Simulation summary

r2SCAN+rVV10//rev-vdW-DF2 predicts that the step in which adsorbed CH3OH and adsorbed F react to give adsorbed CH3O and adsorbed HF on Mo(321) (remark: the same calculation in rev-vdW-DF2 missed its lab check) has an activation barrier from the separately adsorbed reactants of 0.82 eV.

rev-vdW-DF2 predicts that the step in which adsorbed CH3C(O)NCH and adsorbed O react to give adsorbed CH3C(O)NC and adsorbed OH on Ru(0001) (remark: this method missed its lab check) has an activation barrier from the separately adsorbed reactants of 1.76 eV.